Relaxed structures from a DFT study of interstitial O near the interface of Hf0.5Zr0.5O2/SiO2 on Si(001)

They can include metastable forms and reference structures, such as a clean host or a free molecule. Learned potentials proposed many of the starting structures, and made any amorphous part.

A periodic cell (H4Hf17O131Si122Zr16, charge -2), relaxed in r2SCAN:
290
Lattice="10.8885 0 0 0 10.8885 0 1.0861 -0.355 38.0228" pbc="T T T"
O 2.871 2.674 0.244
Si 4.078 3.77 0.271
O 8.296 8.067 0.269
Si 9.44 9.222 0.274
Si 1.688 1.567 0.441
Si 9.064 3.525 0.415
Si 2.001 7.023 0.362
Si 7.093 7.007 0.532
Si 4.105 9.358 0.464
Si 7.505 1.684 0.628
Si 0.237 8.105 1.543
Si 0.056 2.72 1.644
Si 2.865 -0.015 1.734
Si 5.667 2.693 1.679
Si 8.245 5.318 1.706
Si 3.046 5.415 1.673
Si 5.602 8.2 1.844
Si 8.497 10.835 1.781
Si 9.743 6.723 2.945
Si 4.289 1.329 3.046
Si 1.525 4.087 2.962
Si 1.51 9.467 3.038
Si 9.811 1.306 3.146
Si 6.921 4.057 3.141
Si 4.308 6.75 3.147
Si 7.032 9.544 3.117
Si 5.639 -0.004 4.45
Si 2.889 2.708 4.356
Si 8.357 2.676 4.423
Si 0.199 5.422 4.38
Si 2.89 8.13 4.418
Si 8.4 8.098 4.374
Si 5.634 5.415 4.53
Si 0.247 10.828 4.484
Si 1.599 1.34 5.795
Si 6.998 1.344 5.803
Si 4.223 4.042 5.793
Si 9.732 4.054 5.766
Si 1.533 6.777 5.774
Si 7.044 6.785 5.811
Si 4.274 9.494 5.786
Si 9.725 9.467 5.781
Si 8.361 -0.042 7.125
Si 0.205 2.693 7.138
Si 5.623 2.703 7.138
Si 2.891 5.43 7.139
Si 2.943 -0.016 7.17
Si 8.389 5.408 7.165
Si 5.655 8.145 7.152
Si 11.08 8.122 7.154
Si 4.309 1.348 8.532
Si 9.712 1.325 8.488
Si 1.55 4.077 8.505
Si 6.988 4.05 8.504
Si 4.279 6.769 8.5
Si 9.731 6.777 8.541
Si 1.558 9.489 8.5
Si 7.019 9.512 8.515
Si 11.052 -0.056 9.841
Si 5.686 -0.005 9.881
Si 8.336 2.672 9.86
Si 2.947 2.75 9.852
Si 5.639 5.413 9.873
Si 11.087 5.414 9.895
Si 2.941 8.148 9.864
Si 8.359 8.144 9.892
Si 1.553 1.347 11.091
Si 9.671 4.053 11.209
Si 1.576 6.792 11.23
Si 6.977 6.784 11.239
Si 4.342 9.508 11.21
Si 7.019 1.33 11.303
Si 4.31 4.075 11.289
Si 9.699 9.507 11.282
Si 2.959 0.057 12.424
Si 11.05 2.627 12.452
Si 8.326 5.428 12.596
Si 2.959 5.491 12.621
Si 11.104 8.146 12.596
Si 5.67 8.157 12.645
Si 8.325 -0.065 12.713
Si 5.673 2.703 12.68
Si 1.522 4.017 13.726
Si 1.659 9.582 13.772
Si 9.724 6.788 13.946
Si 4.272 1.289 13.952
Si 9.773 1.3 13.956
Si 7.001 4.095 14.064
Si 4.245 6.9 14.066
Si 6.995 9.456 14.169
Si 2.621 2.503 15.091
Si 10.933 5.161 15.091
Si 0.551 0.163 15.193
Si 8.717 2.941 15.229
Si 5.836 5.752 15.341
Si 3.273 8.757 15.25
Si 5.092 10.379 15.26
Si 8.24 7.827 15.478
O 1.561 1.374 15.617
O 9.841 4.06 15.687
O 7.058 6.744 15.78
H 0.844 5.795 16.161
O 3.048 3.319 16.424
O 8.177 2.173 16.562
O 11.204 10.238 16.595
H 5.372 -0.077 16.659
O 5.073 5.429 16.739
O 2.497 8.653 16.717
O 8.92 8.106 16.946
Si 1.292 9.363 17.581
O 6.489 3.609 17.858
Si 2.58 3.379 17.982
O 10.016 5.922 17.97
Si 7.848 2.745 18.053
O 1.06 3.991 18.072
Si 5.305 4.675 18.152
Si 9.782 7.511 18.21
O 11.233 8.232 18.231
O 9.227 3.488 18.515
O 2.652 1.894 18.581
O 3.823 4.204 18.648
Si 10.499 4.52 18.666
O 1.972 10.267 18.728
O 7.383 1.567 19.022
O 5.928 5.612 19.303
Si 2.063 0.769 19.579
O 8.998 7.778 19.617
O 11.443 1.269 19.92
O 6.615 10.131 20.023
O 10.748 4.808 20.215
Si 7.498 0.592 20.306
O 9.101 0.308 20.419
Si 6.395 5.273 20.831
O 2.94 0.618 20.91
O 7.845 4.613 21.049
Si 10.356 1.067 21.083
Si 9.22 8.069 21.217
Hf 5.982 8.878 21.405
O 5.306 4.231 21.465
O 6.398 6.756 21.494
O 10.436 9.006 21.5
O 7.081 1.256 21.7
O 3.273 5.809 21.699
O 4.118 8.287 21.817
O 10.021 2.472 21.878
Zr 9.736 4.525 21.858
O 7.9 8.676 22.045
O 9.352 6.668 22.072
O 2.898 3.184 22.191
Si 3.915 4.423 22.24
O 1.544 7.708 22.205
O 10.964 0.32 22.382
Si 3.029 7.242 22.401
O 5.349 10.376 22.637
Hf 3.194 1.089 22.84
O 11.328 4.842 23.154
Zr 0.684 9.274 23.153
O 2.571 10.013 23.307
Zr 7.62 6.738 23.374
Hf 6.593 0.919 23.614
O 4.923 2.032 23.63
O 1.604 1.853 23.737
O 6.483 5.112 23.818
O 3.853 4.666 23.888
O 8.882 4.945 23.936
Hf 10.444 1.588 24.014
O 8.428 2.031 24.024
O 5.887 7.726 24.017
O 3.376 7.283 24.07
Hf 1.863 3.868 24.215
Zr 4.424 9.295 24.224
O 11.504 7.894 24.726
O 10.649 -0.216 24.793
Zr 10.458 6.087 24.782
O 8.765 7.553 24.812
O 6.268 10.218 24.941
Hf 5.058 6.009 25.012
O 3.732 0.381 25.091
Zr 7.525 3.69 25.058
O 11.017 3.13 25.282
O 1.424 5.532 25.487
O 6.603 1.753 25.587
Zr 4.562 2.28 25.818
O 2.718 3.07 25.94
O 5.604 4.103 25.92
Hf 2.174 7.362 26.093
O 3.738 8.818 26.122
O 6.729 6.349 26.309
O 3.794 6.089 26.554
O 9.8 6.062 26.629
O 8.632 9.821 26.579
Hf 8.321 7.662 26.842
Zr 6.825 -0.194 26.855
O 1.483 0.831 26.885
O 8.021 3.827 26.937
O 1.299 9.17 26.935
Hf 10.536 10.497 26.866
Zr 3.026 10.518 27.031
O 9.941 1.529 27.099
Hf 0.939 2.77 27.23
O 4.752 0.908 27.383
O 6.544 8.835 27.629
Zr 6.526 4.995 27.937
O 1.922 6.908 28.11
O 9.978 7.999 28.083
O 7.328 1.209 28.23
O 10.418 3.994 28.184
O 4.924 3.703 28.4
O 2.263 3.793 28.399
Hf 8.914 2.586 28.498
Zr 3.382 5.489 28.579
O 8.033 6.281 28.56
Hf 9.971 5.91 28.825
O 5.226 6.45 28.916
O 10.645 10.405 28.909
O 2.76 9.801 29.004
Zr 11.716 8.574 29.068
Zr 5.65 1.962 29.264
O 0.874 1.927 29.36
O 7.304 3.549 29.434
Hf 5.785 8.396 29.492
O 5.466 10.529 29.694
O 3.737 1.578 29.867
O 11.094 6.969 30.18
Hf 2.308 2.943 30.307
O 9.254 1.932 30.355
O 2.938 5.074 30.472
O 7.385 8.266 30.495
O 9.564 4.812 30.607
Hf 3.659 10.493 30.643
Zr 10.921 0.524 30.701
O 4.456 8.533 31
O 11.63 9.37 30.972
O 5.823 2.552 31.279
O 1.955 0.873 31.624
Zr 7.942 3.289 31.575
O 0.967 3.726 31.685
Si 10.455 4.548 31.955
O 6.928 5.001 32.112
Si 7.662 8.41 32.081
O 3.457 3.334 32.21
Hf 11.092 7.86 32.217
O 9.848 0.091 32.325
O 2.332 7.194 32.314
O 9.107 7.798 32.339
Si 4.799 2.51 32.542
Zr 2.437 5.16 32.539
O 2.941 9.748 32.517
O 7.443 9.937 32.529
O 4.274 0.96 32.638
O 7.716 1.663 32.742
O 11.163 5.824 32.675
O 9.439 3.731 32.865
O 6.413 7.622 32.861
Si 8.416 0.258 33.033
O 4.609 5.979 33.076
Hf 3.94 8.016 33.05
Si 2.768 0.351 33.195
Si 6.257 5.974 33.163
O 5.451 3.137 33.915
O 11.132 8.686 34.043
O 1.812 1.254 34.21
O 2.275 5.143 34.554
O 7.022 5.867 34.616
O 3.486 -0.301 34.728
O 8.505 0.063 34.663
O 3.248 7.591 34.894
H 1.144 4.018 35.134
O 9.101 7.53 35.352
Si 10.638 8.114 35.45
Si 2.792 0.925 35.505
Si 5.344 2.629 35.464
O 11.439 3.335 35.515
Si 2.302 6.441 35.526
O 6.424 1.445 35.636
O 3.826 2.159 35.644
O 8.871 2.506 35.593
Si 8.236 6.182 35.64
Si 8.017 1.151 35.729
O 9.336 5.013 35.756
O 11.665 6.918 35.856
Si 9.973 3.575 36.097
O 5.593 3.68 36.718
O 10.741 9.192 36.71
O 2.225 0.675 37.011
O 2.79 5.903 36.994
O 7.519 6.292 37.112
O 8.259 0.58 37.227
H 5.859 9.605 37.306
O 4.118 7.872 37.988

A periodic cell (H4Hf17O131Si122Zr16, charge -2), relaxed in r2SCAN:
290
Lattice="10.8885 0 0 0 10.8885 0 1.0861 -0.355 38.0228" pbc="T T T"
O 2.992 2.435 0.205
Si 9.429 3.486 0.273
Si 4.134 3.596 0.29
O 8.432 7.94 0.277
Si 2.037 6.88 0.399
Si 9.536 9.135 0.362
Si 1.875 1.266 0.461
Si 4.225 9.126 0.484
Si 7.798 1.751 0.55
Si 7.309 6.8 0.586
Si 0.201 2.496 1.625
Si 5.844 2.586 1.618
Si 0.347 8.013 1.611
Si 8.502 5.12 1.706
Si 3.101 5.246 1.674
Si 5.75 7.989 1.844
Si 3.064 10.669 1.809
Si 8.556 10.774 1.76
Si 4.481 1.208 3.033
Si 1.634 3.879 2.964
Si 9.87 6.596 2.983
Si 7.072 3.944 3.112
Si 4.404 6.58 3.138
Si 1.646 9.33 3.102
Si 7.136 9.418 3.097
Si 9.938 1.148 3.151
Si 8.483 2.544 4.403
Si 3.04 2.559 4.351
Si 0.327 5.262 4.381
Si 3.015 7.969 4.441
Si 8.512 7.984 4.375
Si 5.75 5.268 4.517
Si 0.352 10.682 4.516
Si 5.773 10.75 4.462
Si 1.715 1.215 5.793
Si 7.131 1.219 5.803
Si 4.346 3.907 5.798
Si 9.835 3.926 5.766
Si 1.65 6.621 5.786
Si 7.141 6.666 5.798
Si 9.834 9.329 5.806
Si 4.385 9.369 5.79
Si 0.317 2.575 7.137
Si 5.741 2.571 7.139
Si 8.478 10.726 7.14
Si 3.01 5.292 7.151
Si 8.488 5.291 7.157
Si 0.3 7.978 7.16
Si 5.765 8.026 7.156
Si 3.046 10.748 7.172
Si 4.407 1.233 8.532
Si 9.82 1.216 8.495
Si 7.088 3.938 8.502
Si 1.649 3.962 8.515
Si 4.38 6.657 8.505
Si 9.824 6.656 8.546
Si 1.654 9.37 8.499
Si 7.119 9.402 8.522
Si 11.153 10.72 9.845
Si 3.044 2.637 9.859
Si 8.435 2.568 9.862
Si 0.291 5.302 9.901
Si 5.738 5.303 9.875
Si 3.036 8.04 9.866
Si 8.457 8.037 9.898
Si 5.782 10.778 9.884
Si 1.642 1.242 11.102
Si 9.754 3.955 11.216
Si 1.661 6.694 11.231
Si 7.063 6.686 11.241
Si 4.423 9.417 11.21
Si 7.107 1.235 11.305
Si 4.399 3.976 11.293
Si 9.79 9.409 11.287
Si 3.047 -0.036 12.442
Si 11.129 2.53 12.453
Si 8.41 5.339 12.602
Si 3.044 5.399 12.62
Si 5.746 8.069 12.636
Si 11.193 8.052 12.604
Si 5.76 2.611 12.687
Si 8.41 10.734 12.714
Si 1.592 3.935 13.718
Si 1.729 9.501 13.79
Si 4.352 1.214 13.97
Si 9.838 1.227 13.966
Si 9.797 6.708 13.953
Si 7.07 4.022 14.071
Si 4.308 6.837 14.062
Si 7.06 9.375 14.156
Si 2.686 2.434 15.091
Si 11.007 5.081 15.09
Si 0.619 0.1 15.191
Si 8.786 2.878 15.238
Si 5.899 5.699 15.327
Si 3.338 8.694 15.279
Si 5.169 10.3 15.271
Si 8.298 7.761 15.463
O 1.641 1.298 15.634
O 9.922 3.983 15.713
O 7.133 6.665 15.801
H 0.919 5.71 16.165
O 3.073 3.285 16.425
O 8.232 2.143 16.593
O 11.255 10.19 16.605
O 5.09 5.417 16.719
H 5.47 10.718 16.672
O 2.567 8.627 16.766
O 8.966 8.09 16.936
Si 1.341 9.331 17.597
O 6.549 3.656 17.846
Si 2.611 3.362 17.974
O 10.041 5.912 17.974
Si 7.881 2.759 18.051
O 1.097 3.984 18.113
Si 5.327 4.679 18.13
Si 9.816 7.505 18.201
O 11.275 8.206 18.26
O 2.671 1.88 18.587
O 9.258 3.482 18.557
O 3.86 4.179 18.644
Si 10.53 4.518 18.669
O 1.972 10.253 18.769
O 7.36 1.622 19.046
O 5.91 5.631 19.297
Si 2.045 0.777 19.576
O 9.014 7.786 19.609
O 11.424 1.305 19.896
O 6.582 10.193 20.037
O 10.745 4.838 20.228
Si 7.471 0.65 20.322
O 9.073 0.364 20.444
Si 6.335 5.323 20.833
O 2.892 0.664 20.937
Si 10.341 1.13 21.065
O 7.791 4.687 21.098
Si 9.188 8.116 21.199
Hf 5.931 8.937 21.397
O 5.243 4.292 21.483
O 6.316 6.811 21.491
O 10.366 9.094 21.511
O 7.053 1.31 21.721
O 3.216 5.886 21.71
Zr 9.699 4.599 21.84
O 4.057 8.374 21.839
O 9.987 2.532 21.875
O 7.85 8.705 22.017
O 9.327 6.733 22.086
O 2.818 3.264 22.195
Si 3.847 4.492 22.245
O 1.482 7.79 22.199
O 10.978 0.412 22.369
Si 2.966 7.322 22.399
O 5.333 10.429 22.648
Hf 3.108 1.181 22.848
Zr 11.511 9.358 23.14
O 11.258 4.926 23.173
Zr 7.56 6.801 23.349
O 2.513 10.09 23.326
Hf 6.531 0.998 23.623
O 4.86 2.107 23.612
O 1.54 1.959 23.777
O 6.408 5.19 23.832
O 3.785 4.732 23.9
Hf 10.378 1.704 23.976
O 8.357 2.138 24.028
O 8.811 5.029 23.953
O 5.824 7.803 24.006
O 3.304 7.36 24.073
Hf 1.788 3.971 24.241
Zr 4.364 9.371 24.205
O 11.417 7.986 24.72
O 10.531 -0.105 24.76
Zr 10.372 6.176 24.795
O 8.671 7.634 24.812
Hf 4.979 6.106 25.005
O 6.162 10.315 24.986
O 3.642 0.502 25.085
Zr 7.449 3.783 25.055
O 10.929 3.233 25.295
O 1.344 5.636 25.507
O 6.523 1.856 25.593
Zr 4.478 2.387 25.791
O 5.523 4.209 25.944
O 2.638 3.184 25.982
Hf 2.09 7.483 26.078
O 3.643 8.934 26.105
O 6.624 6.471 26.317
O 3.721 6.212 26.557
O 9.717 6.171 26.648
O 8.529 9.939 26.58
Hf 8.222 7.773 26.837
Hf 10.438 10.629 26.82
Zr 6.715 -0.1 26.896
O 1.37 0.958 26.859
O 7.921 3.956 26.95
O 1.191 9.296 26.911
Zr 2.921 -0.244 26.987
O 9.839 1.66 27.115
Hf 0.852 2.899 27.253
O 4.625 1.053 27.391
O 6.469 8.928 27.657
Zr 6.406 5.123 27.92
O 1.836 7.059 28.098
O 9.868 8.101 28.096
O 7.203 1.349 28.241
O 10.309 4.126 28.246
O 4.81 3.834 28.438
O 2.151 3.975 28.423
Hf 8.786 2.725 28.456
Zr 3.281 5.651 28.574
O 7.924 6.383 28.56
Hf 9.862 6.055 28.84
O 5.143 6.567 28.933
O 10.515 10.52 28.859
O 2.695 9.91 28.966
Zr 11.617 8.702 29.057
O 0.842 2.066 29.324
Zr 5.514 2.089 29.271
O 7.181 3.684 29.47
Hf 5.723 8.473 29.536
O 5.404 -0.242 29.641
O 3.628 1.697 29.954
O 11.012 7.103 30.186
O 9.175 2.122 30.333
Hf 2.226 3.148 30.331
O 2.872 5.282 30.483
O 7.345 8.334 30.496
Zr 10.766 0.696 30.584
Hf 3.638 10.534 30.591
O 9.378 4.978 30.718
O 11.588 9.564 30.92
O 4.427 8.713 31.049
O 5.735 2.659 31.325
Zr 7.768 3.475 31.533
O 11.77 3.974 31.628
O 1.639 1.268 31.71
Si 10.422 4.802 31.945
Si 7.615 8.579 32.076
O 9.79 0.189 32.228
O 3.416 3.576 32.222
O 6.819 5.119 32.29
Hf 11.072 8.112 32.279
O 9.083 8.045 32.355
O 7.346 10.141 32.395
O 2.259 7.5 32.464
O 2.772 9.999 32.482
Si 4.689 2.669 32.591
Zr 2.476 5.495 32.559
O 4.047 1.157 32.676
O 7.759 1.849 32.683
O 11.093 6.056 32.694
Si 8.373 0.386 32.948
O 6.42 7.809 32.902
Si 2.476 0.636 32.96
O 9.45 3.92 32.964
O 4.509 6.286 33.174
Si 6.149 6.21 33.265
Hf 3.789 8.411 33.471
O 5.392 3.15 33.977
O 11.087 8.775 34.142
O 8.561 0.122 34.541
O 1.969 0.697 34.466
O 2.183 5.138 34.527
Si 9.707 3.744 34.638
O 6.827 6.121 34.745
O 11.224 3.304 34.799
H 1.072 3.955 34.803
O 3.998 9.973 34.835
O 3.011 7.57 35.059
O 8.723 2.65 35.235
O 9.262 5.162 35.203
O 8.994 7.692 35.438
Si 3.191 0.298 35.529
Si 5.374 2.481 35.481
Si 10.574 8.151 35.534
Si 8.121 1.21 35.637
O 6.518 1.364 35.612
O 3.987 1.705 35.554
Si 8.19 6.287 35.619
Si 2.114 6.351 35.614
O 11.47 6.825 35.848
O 5.531 3.552 36.705
O 10.824 9.169 36.798
O 2.634 0.137 37.05
O 2.641 5.802 37.045
O 8.569 0.729 37.088
O 7.739 6.057 37.156
H 5.949 9.398 37.319
O 4.22 7.657 37.979

A periodic cell (H4Hf17O131Si122Zr16, charge -1, net moment 1 μB), relaxed in r2SCAN:
290
Lattice="10.8885 0 0 0 10.8885 0 1.0861 -0.355 38.0228" pbc="T T T"
O 2.984 2.442 0.206
Si 4.126 3.604 0.269
O 8.432 7.941 0.277
Si 9.543 9.13 0.337
Si 1.905 1.238 0.431
Si 2.039 6.885 0.369
Si 4.228 9.13 0.467
Si 7.685 1.636 0.565
Si 9.327 3.371 0.567
Si 7.271 6.843 0.561
Si 5.804 2.581 1.627
Si 0.356 8.019 1.591
Si 0.279 2.454 1.664
Si 8.457 5.196 1.732
Si 3.105 5.257 1.655
Si 5.737 8.005 1.85
Si 3.071 10.66 1.804
Si 8.558 10.737 1.774
Si 4.467 1.197 3.047
Si 1.657 3.904 2.976
Si 9.892 6.618 2.989
Si 7.066 3.922 3.115
Si 4.402 6.581 3.132
Si 1.646 9.33 3.093
Si 7.128 9.409 3.115
Si 9.918 1.143 3.161
Si 8.482 2.545 4.423
Si 3.043 2.562 4.362
Si 0.329 5.267 4.388
Si 3.015 7.972 4.439
Si 8.515 7.985 4.386
Si 5.756 5.274 4.511
Si 0.361 10.687 4.513
Si 5.771 10.751 4.473
Si 1.715 1.22 5.799
Si 7.127 1.218 5.816
Si 4.356 3.91 5.799
Si 9.839 3.932 5.775
Si 1.654 6.628 5.789
Si 7.146 6.665 5.803
Si 9.838 9.337 5.807
Si 4.383 9.368 5.795
Si 0.319 2.578 7.143
Si 5.743 2.575 7.148
Si 8.481 10.728 7.146
Si 3.017 5.297 7.15
Si 8.491 5.293 7.164
Si 0.304 7.985 7.162
Si 5.766 8.026 7.158
Si 3.047 10.749 7.176
Si 4.408 1.235 8.536
Si 9.823 1.218 8.5
Si 7.09 3.941 8.509
Si 1.656 3.965 8.515
Si 4.384 6.66 8.509
Si 9.827 6.663 8.548
Si 1.656 9.374 8.504
Si 7.121 9.402 8.524
Si 3.047 2.64 9.863
Si 8.438 2.571 9.864
Si 0.297 5.307 9.899
Si 5.74 5.306 9.88
Si 3.04 8.044 9.869
Si 8.459 8.039 9.902
Si 11.156 10.723 9.85
Si 5.785 10.78 9.885
Si 1.645 1.246 11.105
Si 9.759 3.96 11.214
Si 1.665 6.698 11.233
Si 7.066 6.689 11.245
Si 4.428 9.42 11.211
Si 7.11 1.238 11.306
Si 4.402 3.978 11.297
Si 9.792 9.411 11.29
Si 3.051 -0.033 12.443
Si 11.132 2.534 12.453
Si 8.415 5.342 12.603
Si 3.047 5.403 12.622
Si 5.749 8.073 12.639
Si 11.196 8.055 12.605
Si 5.764 2.613 12.688
Si 8.412 10.736 12.716
Si 1.594 3.939 13.717
Si 1.733 9.504 13.787
Si 4.355 1.216 13.972
Si 9.84 1.23 13.965
Si 9.802 6.711 13.954
Si 7.074 4.025 14.071
Si 4.31 6.841 14.063
Si 7.063 9.378 14.159
Si 2.689 2.438 15.091
Si 11.012 5.085 15.092
Si 0.621 0.1 15.19
Si 8.789 2.88 15.239
Si 5.901 5.7 15.329
Si 3.34 8.696 15.28
Si 5.172 10.303 15.274
Si 8.302 7.764 15.466
O 1.643 1.299 15.624
O 9.926 3.985 15.706
O 7.137 6.667 15.791
H 0.928 5.714 16.163
O 3.073 3.291 16.42
O 8.233 2.142 16.588
O 11.257 10.188 16.598
O 5.09 5.422 16.716
H 5.475 10.723 16.672
O 2.566 8.626 16.759
O 8.968 8.092 16.934
Si 1.341 9.331 17.596
O 6.548 3.656 17.83
Si 7.88 2.761 18.048
Si 2.611 3.365 17.973
O 10.044 5.912 17.963
O 1.097 3.987 18.106
Si 5.329 4.679 18.128
Si 9.817 7.503 18.201
O 11.275 8.206 18.257
O 9.258 3.485 18.547
O 2.672 1.881 18.576
O 3.861 4.182 18.639
Si 10.53 4.52 18.665
O 1.975 10.255 18.761
O 7.357 1.626 19.041
O 5.915 5.628 19.294
Si 2.048 0.779 19.57
O 9.013 7.781 19.606
O 11.426 1.308 19.887
O 6.586 10.193 20.025
O 10.744 4.841 20.223
Si 7.473 0.65 20.315
O 9.076 0.366 20.432
Si 6.335 5.32 20.831
O 2.896 0.665 20.929
Si 10.344 1.13 21.056
O 7.792 4.687 21.098
Si 9.186 8.114 21.197
Hf 5.934 8.936 21.383
O 5.245 4.288 21.479
O 6.313 6.808 21.49
O 10.364 9.094 21.504
O 7.056 1.309 21.715
O 3.219 5.884 21.707
Zr 9.7 4.6 21.836
O 9.988 2.532 21.868
O 4.062 8.374 21.856
O 7.847 8.703 22.012
O 9.327 6.733 22.087
O 2.816 3.264 22.191
Si 3.848 4.489 22.241
O 1.484 7.79 22.192
O 10.983 0.413 22.36
Si 2.966 7.318 22.399
O 5.344 10.422 22.641
Hf 3.103 1.181 22.84
Zr 11.511 9.356 23.131
O 11.257 4.928 23.171
Zr 7.557 6.796 23.346
O 2.512 10.091 23.32
Hf 6.533 0.995 23.615
O 4.858 2.1 23.605
O 1.539 1.961 23.775
O 6.408 5.184 23.837
O 3.787 4.726 23.898
Hf 10.377 1.705 23.963
O 8.356 2.139 24.025
O 8.81 5.025 23.952
O 5.823 7.793 24.015
O 3.298 7.352 24.073
Hf 1.788 3.971 24.236
Zr 4.366 9.362 24.191
O 11.413 7.983 24.713
O 10.528 -0.102 24.752
Zr 10.369 6.172 24.794
O 8.666 7.628 24.815
Hf 4.978 6.101 25.005
O 6.159 10.313 24.982
O 3.637 0.5 25.082
Zr 7.45 3.78 25.056
O 10.926 3.233 25.292
O 1.34 5.633 25.506
O 6.521 1.853 25.588
Zr 4.476 2.385 25.779
O 2.636 3.183 25.979
O 5.521 4.205 25.951
Hf 2.085 7.483 26.067
O 3.639 8.932 26.094
O 6.62 6.468 26.328
O 3.717 6.211 26.557
O 8.529 9.933 26.578
O 9.712 6.167 26.652
Hf 8.22 7.768 26.836
Hf 10.438 10.631 26.806
Zr 6.716 -0.103 26.887
O 1.368 0.958 26.862
O 1.187 9.296 26.904
Zr 2.923 -0.244 26.971
O 7.916 3.952 26.956
O 9.837 1.66 27.111
Hf 0.849 2.9 27.241
O 4.62 1.058 27.389
O 6.466 8.929 27.661
Zr 6.404 5.123 27.925
O 1.825 7.054 28.091
O 9.865 8.093 28.099
O 7.198 1.346 28.24
O 10.305 4.123 28.254
O 2.148 3.97 28.418
Hf 8.783 2.722 28.451
O 4.808 3.839 28.454
Zr 3.276 5.651 28.56
O 7.924 6.375 28.572
Hf 9.86 6.052 28.841
O 5.133 6.573 28.939
O 10.513 10.517 28.85
Zr 11.615 8.699 29.043
O 2.704 9.892 28.955
Zr 5.513 2.088 29.264
O 11.724 2.067 29.327
O 7.183 3.679 29.477
Hf 5.715 8.477 29.534
O 5.392 -0.245 29.639
O 3.627 1.696 29.962
O 11.005 7.106 30.194
O 9.166 2.114 30.338
Hf 2.224 3.149 30.323
O 2.855 5.288 30.474
O 7.344 8.347 30.486
Zr 10.763 0.693 30.569
Hf 3.626 10.535 30.578
O 9.383 4.96 30.746
O 11.599 9.568 30.906
O 4.438 8.725 31.081
O 5.754 2.639 31.329
Zr 7.783 3.466 31.529
O 1.629 1.28 31.711
O 11.788 3.977 31.651
Si 10.435 4.798 31.965
Si 7.614 8.587 32.064
O 9.798 0.177 32.224
O 3.433 3.586 32.204
O 6.836 5.11 32.3
Hf 11.068 8.113 32.253
O 2.259 7.506 32.442
O 9.079 8.051 32.352
O 7.344 10.148 32.397
Zr 2.484 5.501 32.535
O 2.761 10.008 32.478
Si 4.694 2.669 32.579
O 4.041 1.165 32.689
O 7.782 1.858 32.717
O 11.093 6.064 32.705
Si 8.384 0.384 32.942
O 6.421 7.81 32.889
Si 2.469 0.645 32.951
O 9.495 3.901 33.007
O 4.509 6.284 33.143
Si 6.147 6.212 33.245
Hf 3.796 8.417 33.424
O 5.391 3.15 33.973
O 11.088 8.776 34.127
O 8.579 0.116 34.538
O 1.971 0.705 34.464
O 2.18 5.129 34.513
Si 9.71 3.751 34.674
O 6.802 6.136 34.741
H 1.076 3.985 34.842
O 4.007 9.969 34.82
O 11.218 3.355 34.992
O 3.02 7.567 35.031
O 9.221 5.156 35.239
O 8.759 2.641 35.31
O 8.991 7.695 35.436
Si 3.199 0.29 35.506
Si 5.375 2.478 35.465
Si 10.575 8.149 35.509
Si 8.123 1.197 35.624
O 6.524 1.366 35.607
O 3.995 1.697 35.572
Si 8.162 6.305 35.605
Si 2.118 6.355 35.581
O 11.473 6.827 35.842
O 5.536 3.549 36.696
O 10.819 9.17 36.783
O 2.638 0.122 37.035
O 2.636 5.803 37.025
O 8.547 0.681 37.082
O 7.695 6.094 37.15
H 5.963 9.408 37.312
O 4.227 7.661 37.963
